Calculated properties

RPBE predicts that v_Ni in fcc Ni (in the lowest form on its migration path) (remark: this method missed its lab check) has an isotropic elastic dipole (positive for lattice expansion) of -4.3 eV.